First-principles data

| crystal | space group | case | theory | WF [eV] |
|---|---|---|---|---|
| AlMn2O6 | No. 162 | (10-10) facet, 16.3 Å slab | DFT (PBEsol) | 6.0 |